Simulation summary

Si(001)-(2×1) with SB steps having rebonded edges and H passivation away from the reaction site, reaction SbCl3(g) → SbCl2* + Cl* (dissociative adsorption) at two neighbouring rebonded atoms at a step's foot (bare Si and bare Si), 4.73 nm² cell by r2SCAN+rVV10 (remark: not checked against measurements) -> reaction energy relative to the separated reactants -3.08 eV